crystal	system	theory	remark	result
hydroxylated hexagonal La2O3(0001) slab with a surface OH concentration of 10.0 nm⁻²	reaction MoO2Cl2 → MoO2Cl* + Cl* at a full inhibitor layer of butanethiol (bound by BuSH + OH* → C4H9S* + H2O; 5.8 per nm²), supercell area 1.20 nm², p_gas = 10 Pa	transition-state theory on r2SCAN+rVV10	not checked against measurements; from a constrained structure, not a true saddle; the slab has a lower form; the surface has many forms, and lower ones may exist; with estimated vibrations	log10 of the forward prefactor in s⁻¹ at 400 °C, with the adsorbed state as the initial state 12.4; log10 of the first-order rate constant for reaction of the adsorbed species, in s⁻¹, at 400 °C 1.4
clean Pt(111) surface	reaction HfCl4 → HfCl3* + Cl* at a full inhibitor layer of butylphosphonic acid (bound by BuPO3H2 → PC4H10O3* + ½ H2; 4.8 per nm²), less one molecule per cell,, 1.67 nm² periodic slab model	r2SCAN+rVV10	an unconfirmed saddle; the reference layer relaxed to a lower form	partial charge of the reacting Pt atom at the transition state from Bader analysis -0.05 e; partial charge of the reacting Hf atom at the transition state from Bader analysis 2.60 e; partial charge of the reacting Cl atom at the transition state from Bader analysis -0.60 e